Relaxed structures from a DFT study of interstitial H in amorphous In-Sn oxide (In:Sn = 1:1)

They can include metastable forms and reference structures, such as a clean host or a free molecule. Learned potentials proposed many of the starting structures, and made any amorphous part.

A periodic cell (HIn28O98Sn28, charge +1), relaxed in r2SCAN:
155
Lattice="12.6152 0 0 0 12.6152 0 0 0 12.6152" pbc="T T T"
O 6.641 6.288 0.278
O 7.303 12.377 0.278
O 2.053 10.009 0.376
In 8.486 1.489 0.502
O 11.07 1.997 0.587
Sn 0.399 2.716 0.559
O 3.55 5.868 0.625
Sn 10.499 10.274 0.617
In 1.036 11.857 0.559
In 8.053 7.857 0.666
O 4.502 11.029 0.83
O 2.226 3.541 0.855
In 6.974 4.319 0.899
In 5.417 0.178 1.128
In 4.223 3.047 1.07
O 1.006 7.237 1.108
O 4.085 8.414 1.076
H 9.333 3.771 1.224
O 12.158 9.251 1.159
O 11.58 11.859 1.164
O 12.491 4.569 1.349
Sn 1.735 5.424 1.435
In 10.677 5.778 1.496
O 6.742 2.256 1.622
Sn 5.129 6.767 1.619
O 0.738 1.272 1.908
O 9.232 4.266 2.071
Sn 3.361 10.046 2.148
O 9.158 10.195 2.143
O 9.326 0.871 2.348
O 5.4 4.691 2.281
O 9.413 7.346 2.269
O 6.662 7.95 2.25
Sn 11.371 0.869 2.378
O 2.128 11.642 2.398
O 4.15 1.444 2.492
Sn 0.195 8.308 2.836
O 11.867 6.554 3.06
O 2.049 8.831 3.18
In 8.29 11.847 3.193
O 6.339 12.438 3.242
In 2.326 0.757 3.434
O 2.166 5.455 3.383
O 4.598 6.941 3.554
In 5.88 1.927 3.679
O 11.242 2.519 3.65
Sn 9.577 8.764 3.67
O 11.506 9.593 3.729
O 4.638 10.116 3.748
In 9.234 3.086 3.89
O 12.237 0.126 4.064
In 6.079 8.399 4.137
O 1.588 2.501 4.268
O 7.182 3.468 4.411
In 5.52 5.048 4.442
In 2.776 7.276 4.441
O 4.272 3.316 4.611
O 7.968 9.26 4.7
O 9.672 11.317 4.686
O 9.98 4.83 4.812
Sn 2.416 4.183 5.013
Sn 11.648 6.001 5.014
O 6.901 6.441 4.966
O 8.681 1.314 5.094
O 0.563 7.485 5.056
O 10.18 7.56 5.185
Sn 11.69 11.156 5.152
In 5.203 11.604 5.185
O 3.29 0.171 5.279
Sn 12.447 2.381 5.252
O 0.329 4.455 5.39
O 5.777 1.156 5.701
O 3.627 5.726 5.67
O 1.059 10.846 5.71
In 8.617 6.035 5.968
O 2.878 8.61 5.966
O 5.69 8.982 6.053
O 7.083 11.407 6.168
In 7.418 2.515 6.368
Sn 8.923 12.307 6.366
O 0.837 1.027 6.477
Sn 1.006 8.924 6.541
O 11.641 9.581 6.541
In 4.127 2.064 6.617
O 10.967 12.392 6.648
Sn 7.468 9.486 6.845
Sn 2.267 12.022 6.902
O 11.347 2.64 6.971
O 2.723 3.599 6.995
O 10.93 6.104 6.969
O 5.681 3.511 7.184
O 4.236 11.072 7.228
O 8.301 4.369 7.303
O 8.582 7.789 7.366
Sn 10.621 8.102 7.441
In 4.208 8.825 7.546
O 9.133 10.541 7.499
O 8.401 1.158 7.719
In 3.89 5.303 7.718
Sn 12.046 0.897 7.931
O 0.16 7.824 8.019
O 2.111 9.861 8.047
O 3.297 0.751 8.144
O 5.932 6.392 8.053
In 11.045 4.43 8.209
O 3.009 7.063 8.388
O 6.209 9.182 8.535
Sn 6.7 4.569 8.585
O 0.867 12.055 8.585
O 0.419 5.096 8.79
In 4.756 11.873 9.138
O 0.354 2.088 9.297
O 10.648 8.935 9.298
O 10.925 0.185 9.436
O 5.86 0.996 9.534
O 4.771 4.471 9.513
O 10.088 5.927 9.53
Sn 1.243 6.936 9.472
In 9.968 10.925 9.476
Sn 7.905 1.156 9.625
Sn 6.74 7.54 9.601
O 7.967 11.729 9.676
O 10.257 3.261 9.774
Sn 1.411 10.411 9.807
O 7.405 3.109 9.85
In 1.987 0.836 10.047
Sn 1.28 3.832 10.036
O 7.417 5.633 10.16
O 2.847 2.685 10.371
O 2.923 11.595 10.356
O 8.307 8.24 10.55
In 4.987 2.564 10.627
O 2.007 8.562 10.56
O 2.2 5.554 10.695
O 5.592 10.847 10.724
Sn 9.063 4.558 10.763
Sn 10.253 7.513 10.773
O 5.095 7.622 10.803
In 11.217 1.697 10.951
O 12.343 7.33 11.004
O 9.14 1.164 11.187
In 4.291 5.727 11.226
O 0.019 10.385 11.228
O 12.528 3.513 11.427
Sn 7.497 10.967 11.483
O 9.565 10.977 11.62
O 0.753 0.863 11.833
O 5.278 4.03 12.123
In 4.837 9.435 12.05
O 9.789 5.923 12.17
Sn 0.773 8.636 12.235
O 4.492 1.418 12.324
O 8.505 3.509 12.387
O 10.013 8.47 12.527
O 6.928 9.459 12.581

A periodic cell (HIn28O98Sn28, charge +1), relaxed in HSE06:
155
Lattice="12.6152 0 0 0 12.6152 0 0 0 12.6152" pbc="T T T"
O 7.271 12.414 0.241
O 6.648 6.286 0.296
O 2.026 10.008 0.402
In 8.482 1.498 0.504
O 11.095 1.974 0.584
Sn 0.402 2.708 0.567
O 3.541 5.891 0.622
Sn 10.49 10.281 0.616
In 1.05 11.864 0.564
In 8.052 7.853 0.671
O 4.522 11.013 0.822
O 2.221 3.555 0.853
In 6.93 4.306 0.854
In 5.4 0.174 1.129
In 4.2 3.036 1.07
O 1.007 7.24 1.098
O 4.101 8.423 1.075
O 12.129 9.226 1.142
O 11.596 11.852 1.121
H 9.325 3.771 1.248
O 12.506 4.571 1.341
Sn 1.736 5.434 1.435
In 10.691 5.764 1.506
O 6.758 2.275 1.613
Sn 5.125 6.767 1.616
O 0.732 1.3 1.938
O 9.313 4.24 2.109
Sn 3.365 10.05 2.137
O 9.423 7.343 2.246
O 6.654 7.949 2.243
O 9.176 10.199 2.153
O 9.349 0.836 2.319
O 5.394 4.701 2.263
Sn 11.386 0.83 2.385
O 2.191 11.683 2.358
O 4.154 1.456 2.501
Sn 0.19 8.313 2.816
O 11.879 6.559 3.062
O 2.039 8.835 3.168
In 8.305 11.845 3.197
O 6.366 12.451 3.215
In 2.311 0.764 3.447
O 2.177 5.467 3.376
O 4.598 6.952 3.547
In 5.896 1.931 3.661
O 11.244 2.414 3.748
Sn 9.576 8.734 3.658
O 11.486 9.552 3.735
O 4.639 10.13 3.737
In 9.262 3.087 3.924
O 12.267 12.572 3.959
In 6.086 8.403 4.124
O 1.604 2.515 4.305
O 7.195 3.456 4.404
In 5.54 5.058 4.41
In 2.776 7.291 4.436
O 4.299 3.348 4.6
O 7.98 9.24 4.688
O 9.654 11.328 4.704
O 10.015 4.811 4.855
O 6.915 6.43 4.95
Sn 2.456 4.202 4.997
Sn 11.651 6.03 5.02
O 8.672 1.322 5.113
O 0.564 7.492 5.068
O 10.162 7.52 5.157
Sn 11.665 11.135 5.155
In 5.196 11.615 5.173
O 3.264 0.144 5.277
Sn 12.476 2.478 5.314
O 0.357 4.5 5.385
O 5.746 1.152 5.666
O 3.634 5.744 5.667
O 1.027 10.839 5.758
In 8.618 6.029 5.964
O 2.86 8.601 5.975
O 5.7 8.975 6.036
O 7.079 11.396 6.135
In 7.399 2.509 6.361
Sn 8.909 12.313 6.371
O 0.796 1.033 6.456
O 11.616 9.548 6.527
In 4.125 2.059 6.618
Sn 0.994 8.92 6.551
O 10.955 12.399 6.645
Sn 7.47 9.485 6.827
Sn 2.256 12.018 6.904
O 11.374 2.682 7.019
O 2.75 3.613 6.964
O 10.951 6.125 6.982
O 5.686 3.443 7.229
O 4.232 11.07 7.241
O 8.264 4.371 7.29
O 8.601 7.806 7.332
Sn 10.621 8.096 7.467
In 4.212 8.84 7.519
O 9.097 10.571 7.513
O 8.354 1.146 7.726
In 3.896 5.314 7.714
Sn 12.04 0.896 7.928
O 0.165 7.841 8.044
O 2.105 9.86 8.049
O 3.28 0.748 8.117
O 5.945 6.353 8.062
In 11.059 4.466 8.24
O 3.012 7.059 8.394
O 6.211 9.132 8.503
Sn 6.696 4.537 8.598
O 0.869 12.061 8.578
O 0.427 5.096 8.813
In 4.735 11.863 9.15
O 0.341 2.083 9.306
O 10.622 8.956 9.299
O 10.927 0.197 9.44
O 4.758 4.477 9.513
O 10.1 5.956 9.543
Sn 1.252 6.943 9.479
In 9.951 10.947 9.479
O 5.828 0.968 9.569
Sn 7.865 1.155 9.631
Sn 6.734 7.514 9.593
O 7.964 11.743 9.697
O 10.246 3.31 9.799
Sn 1.425 10.407 9.802
O 7.346 3.081 9.872
In 1.964 0.837 10.042
Sn 1.275 3.828 10.051
O 7.435 5.604 10.152
O 2.837 2.677 10.338
O 2.914 11.609 10.339
O 8.3 8.196 10.529
In 4.972 2.564 10.625
O 2.005 8.561 10.565
O 2.19 5.55 10.693
O 5.6 10.805 10.703
Sn 9.082 4.601 10.794
Sn 10.254 7.537 10.777
O 5.115 7.595 10.814
In 11.188 1.722 10.949
O 12.341 7.358 10.997
O 9.116 1.199 11.179
In 4.267 5.727 11.221
O 0.042 10.379 11.206
O 12.536 3.492 11.434
Sn 7.489 10.988 11.489
O 9.552 10.988 11.624
O 0.807 0.871 11.862
O 5.238 4.032 12.12
In 4.887 9.415 12.062
O 9.829 5.94 12.177
Sn 0.768 8.646 12.23
O 4.501 1.433 12.337
O 8.523 3.544 12.413
O 9.978 8.501 12.507
O 6.961 9.466 12.572

A periodic cell (HIn28O98Sn28, charge -1), relaxed in r2SCAN:
155
Lattice="12.6152 0 0 0 12.6152 0 0 0 12.6152" pbc="T T T"
O 6.762 6.323 0.283
O 2.111 10.046 0.341
In 8.437 1.527 0.438
Sn 10.559 10.345 0.539
Sn 0.557 2.768 0.623
O 3.621 5.919 0.62
In 8.11 7.976 0.568
In 1.088 11.885 0.614
O 11.267 2.16 0.718
O 2.376 3.58 0.912
O 4.599 11.049 0.899
O 7.503 12.167 0.893
In 7.231 4.386 1.032
O 4.131 8.441 1.04
In 4.404 3.091 1.127
O 1.059 7.263 1.105
O 11.604 11.937 1.112
In 5.459 0.233 1.209
O 12.223 9.319 1.169
O 12.605 4.601 1.387
Sn 1.828 5.465 1.457
O 6.671 2.254 1.64
In 10.605 5.58 1.585
Sn 5.23 6.811 1.58
O 0.865 1.251 1.918
O 9.079 4.273 2.102
O 9.236 10.152 2.081
O 5.525 4.777 2.248
O 9.415 7.332 2.188
O 6.694 8.11 2.178
Sn 3.407 10.036 2.155
O 9.373 1.021 2.347
Sn 11.423 0.938 2.374
O 2.177 11.61 2.426
O 4.159 1.445 2.532
Sn 0.194 8.288 2.817
In 8.273 11.88 2.93
O 11.849 6.535 3.051
O 2.063 8.81 3.16
O 2.204 5.469 3.415
O 6.332 12.468 3.418
In 2.351 0.746 3.459
O 4.652 6.974 3.521
Sn 9.564 8.719 3.61
O 11.31 2.533 3.711
O 11.488 9.544 3.731
In 5.846 1.939 3.779
In 9.24 3.058 3.771
O 4.654 10.082 3.782
O 12.257 0.049 3.98
In 6.124 8.433 4.112
O 1.624 2.49 4.336
O 7.188 3.486 4.413
In 5.583 5.081 4.413
In 2.824 7.283 4.43
O 4.325 3.408 4.486
O 9.62 11.372 4.563
O 8.004 9.244 4.714
O 10.049 4.769 4.84
O 6.981 6.46 4.9
Sn 2.516 4.151 5.037
Sn 11.675 5.991 5.014
O 0.571 7.478 5.038
O 8.688 1.367 5.081
Sn 11.622 11.148 5.093
O 10.168 7.522 5.155
In 5.196 11.634 5.191
O 3.261 0.06 5.265
Sn 12.475 2.457 5.318
O 0.407 4.483 5.451
O 0.994 10.817 5.634
O 3.657 5.749 5.688
O 5.74 1.203 5.821
In 8.665 6.011 5.934
O 2.866 8.614 5.963
O 5.732 8.843 6.085
O 7.034 11.374 6.224
In 7.481 2.581 6.344
Sn 8.87 12.291 6.253
O 0.739 0.999 6.485
Sn 0.981 8.916 6.504
O 11.618 9.562 6.519
O 10.907 12.391 6.603
Sn 2.16 11.981 6.841
Sn 7.474 9.456 6.865
In 4.27 2.026 7.025
O 11.331 2.672 7.016
O 2.829 3.575 7.032
O 10.977 6.116 6.981
O 5.715 3.65 7.092
O 4.234 11.013 7.217
O 8.366 4.382 7.32
O 8.591 7.754 7.388
Sn 10.611 8.103 7.441
O 9.157 10.507 7.426
In 4.227 8.809 7.527
O 8.384 1.126 7.653
In 3.966 5.332 7.721
Sn 11.936 0.886 7.953
O 0.188 7.852 8.044
O 2.038 9.946 7.982
O 3.082 0.646 8.123
O 5.99 6.409 8.085
In 11.062 4.427 8.244
O 3.055 7.096 8.378
Sn 6.737 4.565 8.585
O 6.244 9.181 8.588
O 0.688 12.025 8.599
O 0.465 5.085 8.791
O 5.517 1.071 9.035
In 4.61 11.785 9.128
O 0.319 2.08 9.307
O 10.634 8.945 9.298
Sn 7.539 1.004 9.415
O 10.768 0.255 9.466
O 4.801 4.465 9.501
O 10.171 5.922 9.538
Sn 1.292 6.933 9.468
In 9.896 10.929 9.453
Sn 6.795 7.528 9.639
O 7.907 11.632 9.584
O 7.236 2.963 9.702
Sn 1.282 10.4 9.758
O 10.274 3.244 9.864
In 1.937 0.814 10.036
Sn 1.374 3.814 10.004
O 7.478 5.562 10.158
O 2.924 2.626 10.274
O 2.811 11.546 10.34
O 2.004 8.602 10.515
In 5.125 2.507 10.7
O 2.282 5.55 10.656
O 8.379 8.05 10.654
Sn 9.152 4.608 10.822
Sn 10.358 7.5 10.788
O 5.15 7.619 10.834
O 5.519 11.061 10.81
O 12.421 7.314 11.005
In 11.325 1.724 11.05
In 4.373 5.692 11.233
O 12.566 10.336 11.24
O 7.207 0.811 11.368
O 0.076 3.517 11.456
O 9.523 11.11 11.608
Sn 7.444 11.325 11.59
O 0.771 0.846 11.835
H 9.75 1.031 11.757
In 4.915 9.496 12.047
O 5.37 4.044 12.127
O 8.389 3.441 12.205
O 9.918 5.909 12.193
Sn 0.819 8.662 12.243
O 4.478 1.418 12.371
O 7.005 9.563 12.38
O 10.116 8.545 12.469

A periodic cell (HIn28O98Sn28, charge -1), relaxed in HSE06:
155
Lattice="12.6152 0 0 0 12.6152 0 0 0 12.6152" pbc="T T T"
O 6.783 6.316 0.307
In 8.432 1.54 0.439
O 2.079 10.052 0.362
Sn 10.55 10.35 0.546
O 3.617 5.945 0.622
In 8.11 7.97 0.567
In 1.091 11.899 0.622
Sn 0.562 2.781 0.658
O 11.293 2.157 0.751
O 2.38 3.595 0.929
O 4.609 11.047 0.899
O 7.495 12.182 0.894
O 4.151 8.455 1.036
In 4.411 3.095 1.121
In 7.251 4.389 1.05
O 1.063 7.271 1.096
O 11.612 11.934 1.088
In 5.457 0.232 1.214
O 12.197 9.296 1.158
O 0.004 4.617 1.391
Sn 1.835 5.482 1.462
O 6.679 2.275 1.635
In 10.61 5.587 1.591
Sn 5.233 6.813 1.575
O 0.871 1.263 1.938
O 9.1 4.275 2.123
Sn 3.408 10.04 2.144
O 9.251 10.166 2.095
O 5.535 4.792 2.229
O 9.422 7.341 2.171
O 6.691 8.104 2.172
O 9.384 1.015 2.337
Sn 11.43 0.916 2.381
O 2.22 11.639 2.399
O 4.167 1.454 2.53
Sn 0.19 8.294 2.805
In 8.278 11.892 2.923
O 11.855 6.544 3.048
O 2.056 8.812 3.15
O 2.208 5.486 3.413
O 6.342 12.485 3.412
In 2.36 0.752 3.463
O 4.65 6.983 3.512
Sn 9.565 8.701 3.604
O 11.472 9.517 3.738
In 5.846 1.947 3.771
O 11.311 2.465 3.772
In 9.259 3.057 3.792
O 4.657 10.086 3.77
O 12.247 12.557 3.913
In 6.128 8.436 4.099
O 1.643 2.491 4.37
O 4.336 3.447 4.438
O 7.19 3.475 4.404
In 5.596 5.093 4.38
In 2.825 7.296 4.428
O 9.595 11.382 4.574
O 8.014 9.218 4.706
O 10.07 4.756 4.857
O 6.99 6.448 4.887
Sn 2.542 4.164 5.021
Sn 11.674 6.006 5.011
O 0.563 7.483 5.042
O 8.678 1.377 5.1
O 10.157 7.482 5.126
Sn 11.587 11.135 5.097
In 5.187 11.642 5.177
O 3.229 12.606 5.252
Sn 12.496 2.508 5.352
O 0.421 4.507 5.433
O 3.655 5.76 5.685
O 0.945 10.809 5.664
O 5.686 1.204 5.8
In 8.666 6.002 5.923
O 2.841 8.603 5.976
O 5.745 8.824 6.071
O 7.024 11.358 6.187
In 7.456 2.579 6.336
Sn 8.849 12.294 6.254
O 0.707 0.994 6.47
Sn 0.957 8.912 6.505
O 11.584 9.526 6.51
O 10.889 12.394 6.602
Sn 7.479 9.451 6.848
Sn 2.134 11.967 6.841
O 11.361 2.701 7.045
O 2.855 3.583 7
O 10.994 6.119 6.985
In 4.261 2.016 7.057
O 5.708 3.603 7.123
O 4.232 10.987 7.249
O 8.323 4.379 7.298
O 8.612 7.762 7.355
O 9.122 10.537 7.43
Sn 10.615 8.079 7.466
In 4.237 8.807 7.498
O 8.317 1.109 7.651
In 3.969 5.338 7.712
Sn 11.929 0.89 7.949
O 1.997 9.966 7.97
O 3.059 0.636 8.097
O 6.002 6.38 8.093
O 0.194 7.852 8.056
In 11.098 4.45 8.274
O 3.069 7.099 8.385
Sn 6.731 4.541 8.59
O 6.264 9.136 8.562
O 0.683 12.042 8.605
O 0.486 5.085 8.816
O 5.474 1.036 9.068
In 4.589 11.757 9.147
O 0.307 2.088 9.315
O 10.604 8.953 9.295
Sn 7.487 0.983 9.41
In 9.885 10.947 9.446
O 10.769 0.263 9.456
O 4.786 4.482 9.496
O 10.195 5.944 9.549
Sn 1.305 6.944 9.473
Sn 6.798 7.502 9.631
O 7.905 11.631 9.595
O 7.168 2.929 9.702
Sn 1.283 10.406 9.754
O 10.292 3.282 9.887
In 1.914 0.816 10.021
Sn 1.374 3.818 10.034
O 7.508 5.533 10.135
O 2.911 2.619 10.249
O 2.797 11.559 10.328
O 1.996 8.61 10.511
In 5.104 2.528 10.697
O 2.279 5.556 10.659
O 8.372 8 10.655
Sn 9.177 4.635 10.841
Sn 10.363 7.519 10.793
O 5.183 7.602 10.849
O 5.538 11.035 10.806
O 12.422 7.337 10.999
In 11.341 1.729 11.054
In 4.359 5.702 11.232
O 12.573 10.323 11.215
O 7.252 0.798 11.366
O 0.096 3.498 11.481
O 9.53 11.117 11.609
Sn 7.461 11.336 11.595
O 0.783 0.84 11.837
H 9.779 1.052 11.772
O 5.335 4.059 12.119
In 4.972 9.491 12.068
O 8.399 3.462 12.21
O 9.954 5.917 12.199
Sn 0.813 8.674 12.239
O 4.517 1.433 12.376
O 7.044 9.578 12.387
O 10.09 8.569 12.452

A periodic cell (In28O98Sn28), relaxed in r2SCAN:
154
Lattice="12.6152 0 0 0 12.6152 0 0 0 12.6152" pbc="T T T"
O 6.715 6.325 0.299
O 11.07 1.941 0.435
O 2.087 10.009 0.36
Sn 0.451 2.711 0.542
In 8.479 1.646 0.612
O 3.559 5.892 0.622
In 8.087 7.95 0.61
Sn 10.56 10.274 0.556
In 1.043 11.836 0.55
O 2.292 3.517 0.857
O 4.558 11.052 0.912
O 7.477 12.226 0.868
In 7.164 4.401 1.039
O 4.122 8.445 1.008
In 4.347 3.091 1.06
O 1.008 7.197 1.093
In 5.443 0.218 1.203
O 12.207 9.254 1.152
O 11.601 11.855 1.19
O 12.506 4.505 1.367
Sn 1.753 5.391 1.428
In 10.54 5.555 1.574
Sn 5.165 6.802 1.585
O 6.67 2.281 1.68
O 0.724 1.273 1.892
O 9.049 4.18 2.067
Sn 3.359 10.029 2.139
O 9.207 10.117 2.074
O 9.371 7.298 2.227
O 6.64 8.105 2.179
O 5.443 4.749 2.267
Sn 11.37 0.883 2.372
O 9.355 0.951 2.392
O 2.128 11.641 2.385
O 4.134 1.469 2.488
Sn 0.162 8.242 2.816
In 8.222 11.81 2.922
O 11.81 6.491 3.036
O 2.023 8.801 3.137
In 2.338 0.757 3.422
O 2.156 5.443 3.382
O 6.301 12.45 3.389
O 4.609 6.967 3.52
O 11.257 2.554 3.616
Sn 9.548 8.713 3.624
In 5.837 1.936 3.744
O 11.476 9.547 3.713
In 9.194 3.084 3.822
O 4.602 10.083 3.775
O 12.21 0.14 4.066
In 6.088 8.417 4.115
O 1.578 2.473 4.29
O 7.127 3.497 4.434
In 5.507 5.054 4.433
In 2.782 7.276 4.406
O 4.243 3.323 4.601
O 9.625 11.386 4.553
O 7.975 9.26 4.694
O 9.978 4.794 4.824
O 6.914 6.45 4.905
Sn 2.402 4.167 5.017
Sn 11.631 5.969 5.007
O 0.541 7.464 5.011
O 8.671 1.392 5.086
Sn 11.626 11.141 5.103
Sn 12.418 2.355 5.241
O 10.152 7.531 5.171
In 5.187 11.618 5.179
O 3.27 0.128 5.264
O 0.321 4.431 5.399
O 3.612 5.731 5.65
O 1.007 10.834 5.646
O 5.752 1.189 5.785
In 8.604 6.022 5.938
O 2.851 8.606 5.94
O 5.707 8.89 6.074
O 7.033 11.394 6.21
Sn 8.87 12.306 6.242
In 7.414 2.564 6.361
O 0.77 0.995 6.481
Sn 0.973 8.915 6.489
O 11.615 9.562 6.504
O 10.909 12.366 6.628
In 4.123 2.071 6.713
Sn 7.454 9.479 6.857
Sn 2.206 11.984 6.864
O 11.317 2.63 6.979
O 2.709 3.61 7.017
O 10.932 6.091 6.973
O 5.638 3.642 7.105
O 4.224 11.027 7.223
O 8.312 4.378 7.304
O 8.559 7.765 7.378
Sn 10.595 8.093 7.414
O 9.156 10.502 7.398
In 4.197 8.803 7.519
O 8.406 1.142 7.643
In 3.916 5.316 7.693
Sn 11.969 0.871 7.93
O 0.164 7.816 7.99
O 2.038 9.914 7.984
O 3.177 0.702 8.088
O 5.956 6.44 8.057
In 11.035 4.392 8.22
O 3.023 7.083 8.355
Sn 6.692 4.591 8.563
O 6.193 9.228 8.584
O 0.749 12.04 8.617
O 0.428 5.071 8.774
In 4.755 11.763 9.135
O 5.669 1.005 9.264
O 0.345 2.073 9.279
O 10.646 8.92 9.278
Sn 1.252 6.928 9.438
In 9.891 10.896 9.421
O 10.779 0.261 9.473
Sn 7.689 1.05 9.456
O 4.767 4.514 9.494
O 10.141 5.861 9.535
Sn 6.776 7.551 9.607
O 7.908 11.61 9.555
O 7.249 3.009 9.707
O 10.211 3.176 9.845
Sn 1.35 10.398 9.778
In 2.019 0.811 9.988
Sn 1.373 3.825 9.979
O 7.437 5.59 10.14
O 2.914 2.646 10.31
O 2.902 11.54 10.301
O 1.992 8.57 10.508
In 5.099 2.59 10.622
O 2.25 5.562 10.641
O 8.372 8.094 10.582
Sn 9.083 4.571 10.794
Sn 10.317 7.466 10.771
O 5.158 7.666 10.84
In 11.386 1.719 10.911
O 5.623 11.178 10.924
O 12.386 7.311 10.98
In 4.337 5.752 11.229
O 0.019 10.368 11.265
O 8.144 0.804 11.353
O 0.032 3.532 11.404
O 9.647 11.085 11.593
Sn 7.59 11.352 11.601
O 0.815 0.847 11.806
O 5.33 4.086 12.108
In 5.027 9.533 12.09
O 8.326 3.45 12.21
O 9.855 5.878 12.178
Sn 0.82 8.616 12.235
O 4.632 1.434 12.316
O 7.106 9.601 12.422
O 10.078 8.485 12.476

A periodic cell (HIn28O98Sn28, charge +1), relaxed in r2SCAN:
155
Lattice="12.6152 0 0 0 12.6152 0 0 0 12.6152" pbc="T T T"
O 6.708 6.263 0.299
O 2.094 10.004 0.33
O 7.259 12.418 0.257
In 8.412 1.536 0.504
Sn 0.533 2.686 0.544
In 1.014 11.82 0.534
O 3.577 5.863 0.635
In 8.062 7.88 0.59
Sn 10.51 10.285 0.578
O 11.035 2.139 0.672
O 4.531 11.01 0.825
O 2.316 3.532 0.887
H 10.545 2.942 0.958
O 11.534 11.948 1.033
In 5.37 0.186 1.143
In 4.367 3.099 1.097
In 7.238 4.378 1.102
O 0.994 7.23 1.091
O 4.093 8.401 1.066
O 12.22 9.347 1.156
O 12.53 4.506 1.353
Sn 1.754 5.421 1.419
In 10.592 5.625 1.531
Sn 5.176 6.766 1.602
O 6.699 2.271 1.658
O 0.681 1.263 1.912
O 9.234 4.091 2.035
Sn 3.365 10.039 2.126
O 9.166 10.155 2.094
O 9.359 7.261 2.217
O 6.679 8.002 2.219
O 9.337 0.796 2.288
O 5.488 4.727 2.29
O 2.162 11.667 2.329
Sn 11.366 0.776 2.473
O 4.146 1.454 2.51
Sn 0.177 8.287 2.807
O 11.841 6.528 3.023
In 8.269 11.783 3.147
O 2.027 8.843 3.156
O 6.336 12.418 3.246
In 2.304 0.752 3.43
O 2.169 5.483 3.368
O 4.617 6.954 3.535
Sn 9.539 8.681 3.6
In 5.889 1.916 3.699
O 11.453 9.528 3.707
O 4.616 10.113 3.745
O 11.233 2.388 3.75
In 9.231 3.106 3.875
O 12.351 12.519 3.958
In 6.084 8.424 4.109
O 1.582 2.524 4.247
O 7.166 3.491 4.427
In 2.795 7.303 4.41
In 5.542 5.065 4.453
O 4.281 3.332 4.588
O 7.982 9.307 4.646
O 9.681 11.38 4.643
O 10.035 4.79 4.854
O 6.927 6.475 4.934
Sn 2.447 4.203 4.974
Sn 11.65 6.03 4.996
O 0.564 7.496 5.034
O 8.662 1.351 5.079
O 10.136 7.517 5.136
Sn 11.671 11.088 5.138
In 5.208 11.603 5.176
O 3.281 0.161 5.265
Sn 12.481 2.489 5.309
O 0.362 4.508 5.391
O 5.77 1.155 5.714
O 3.641 5.745 5.652
O 1.049 10.821 5.738
In 8.63 6.038 5.94
O 2.89 8.604 5.964
O 5.71 9.008 6.034
O 7.097 11.42 6.15
Sn 8.931 12.337 6.327
O 0.836 1.045 6.444
In 7.423 2.533 6.371
Sn 1.019 8.908 6.548
O 11.629 9.538 6.526
In 4.121 2.078 6.603
O 10.982 12.402 6.595
Sn 7.49 9.504 6.823
Sn 2.278 12.008 6.889
O 11.361 2.67 7.002
O 2.711 3.609 6.962
O 10.967 6.138 6.963
O 5.668 3.545 7.133
O 4.253 11.08 7.224
O 8.298 4.402 7.28
O 8.591 7.806 7.353
Sn 10.622 8.095 7.483
In 4.237 8.825 7.534
O 9.149 10.567 7.479
O 8.417 1.164 7.707
In 3.875 5.312 7.702
Sn 12.053 0.882 7.894
O 5.903 6.424 8.032
O 2.139 9.866 8.044
O 3.295 0.759 8.129
O 0.168 7.855 8.052
In 11.032 4.464 8.204
O 3.002 7.071 8.374
Sn 6.675 4.595 8.541
O 6.247 9.188 8.524
O 0.874 12.058 8.565
O 0.416 5.106 8.797
In 4.763 11.911 9.128
O 0.348 2.083 9.286
O 10.616 8.932 9.324
O 10.922 0.181 9.395
O 4.759 4.464 9.482
O 10.058 5.942 9.502
Sn 1.262 6.94 9.479
In 9.946 10.931 9.465
O 5.88 1.021 9.558
Sn 7.938 1.18 9.623
Sn 6.747 7.548 9.6
O 7.446 3.129 9.743
O 7.955 11.755 9.668
O 10.264 3.289 9.765
Sn 1.43 10.413 9.798
In 1.983 0.847 10.029
Sn 1.284 3.842 10.031
O 7.382 5.641 10.121
O 2.838 2.685 10.376
O 2.915 11.624 10.359
O 8.303 8.168 10.639
O 2.022 8.569 10.555
In 5.001 2.583 10.656
Sn 9.006 4.551 10.738
O 2.212 5.552 10.702
O 5.57 10.841 10.694
Sn 10.27 7.478 10.794
O 5.105 7.614 10.806
In 11.236 1.729 10.861
O 12.363 7.33 10.994
O 9.193 1.155 11.202
In 4.328 5.703 11.232
O 0.039 10.405 11.223
O 12.545 3.484 11.441
Sn 7.462 11.008 11.475
O 9.53 10.943 11.593
O 0.707 0.891 11.846
In 4.826 9.43 12.034
O 5.332 4.055 12.109
O 9.807 5.867 12.151
Sn 0.785 8.638 12.227
O 4.48 1.439 12.341
O 8.353 3.459 12.254
O 10.088 8.45 12.541
O 6.917 9.491 12.564
